Calculated properties

Q: What does TASK give for hydrogen interstitial close to the amorphous HfO2/amorphous InGa3Zn2O8 interface (d = 0.9 Å from interface 1 into a-InGa3Zn2O8, bonding: 1 O (q = +1), 1 O (q = -1)) (remark: one site in one model; shallow levels aren't counted)?
A: The stable defect charge from VBM to CBM of amorphous InGa3Zn2O8 is 1 e.

Task: estimate the TASK result for hydrogen interstitial close to the amorphous Al2O3/amorphous InGa3Zn2O8 interface (distance to interface 2 = 3.0 Å, in a-InGa3Zn2O8, CN(O) = 1 at q = +1, CN(Ga) = 1 and CN(In) = 1 at q = -1) (remark: one site in one model; shallow levels aren't counted; its depth differs with its charge).
Answer: stable defect charge from VBM to CBM of amorphous InGa3Zn2O8 1 e